Computed values

MgZrCuAg (F-43m)
functional: PET-OMAD-S (machine-learned potential)
volume: 17.2 Å³ per atom

CdSc3N (Pm-3m)
functional: optB88-vdW
remark: without LO-TO splitting
highest zone-center phonon: 431 cm⁻¹